C (Fd-3m), Ga on C's site, charge -1, no free-carrier scattering, 1e20 defects/cm³ by r2SCAN + T-matrix and Boltzmann transport (remark: this method missed its lab check on dopants that give free carriers) -> lattice thermal conductivity at 300 K (with only the defect's mass change) 614 W/(m K), lattice thermal conductivity at 300 K (with only the defect's force-constant change) 1090 W/(m K)
vacuum-separated ZrO2 (111) slab containing 2 cation layers and constructed from the monoclinic structure (space group P21/c), 2 F in place of one O, substitution density 4 per 49 Å² on each surface by one-shot HSE06 on r2SCAN+rVV10 orbitals and geometries (remark: not checked against measurements; the k-mesh can miss a band edge) -> electron affinity (from the bulk band edge, mean of both faces) 5.44 eV
amorphous InGaZnO4 of low density (5.24 g/cm³), O atom (bonded to 1 In, 1 Ga and 2 Zn at 1.87 to 2.21 Å), defect-free, quenched sample 2 by r2SCAN meta-GGA (remark: such values missed their lab check; a learned potential made the glass) -> quadrupole coupling C_Q of ¹⁷O 3.26 MHz, field-gradient asymmetry η 0.86
fcc Ir(111) with one adsorbed Ir atom per cell, surface area per cell: 102 Å² by r2SCAN meta-GGA -> mean Ir-Ir bond length between added atoms and the substrate 2.44 Å
antiparallel bilayer HfSe2 halfway between the AbC AcB and AbC BaC stackings, bottom-up stacking notation, uppercase anions by rev-vdW-DF2 (remark: not checked against measurements; sensitive to the choice of valence shells) -> energy relative to AbC AcB stacking 13.09 meV per unit cell, interlayer spacing between the facing atomic planes 3.202 Å
clean Si(001)-(2×1) capped with a single atomic layer of Ge, reaction Si (adatom) + Ge (top layer) → Si (top layer) + Ge (adatom) (incorporation of an adatom), 2.36 nm² supercell by HSE06-D3(BJ)//r2SCAN+rVV10 (remark: not checked against measurements) -> incorporation energy (negative if favourable) -0.28 eV
C6H6 adsorbate on Ru(10-15) by detailed balance with unit sticking on RPBE//rev-vdW-DF2 (remark: the same calculation in rev-vdW-DF2 missed its lab check on binding energies) -> log10 of the desorption rate constant in s⁻¹ (200 °C) 6.7, log10 of the desorption rate constant in s⁻¹ (300 °C) 8.4, log10 of the desorption rate constant in s⁻¹ (400 °C) 9.5
product complex of the gas-phase silylation RuCp2 + SiH4 → Ru(SiH3)Cp + CpH, singlet spin state by ωB97X-D3(BJ) -> entropy at 298 K and 1 bar relative to the separated reactants -140.2 J/(mol K), total Hirshfeld charge on the first reactant's atoms 0.15 e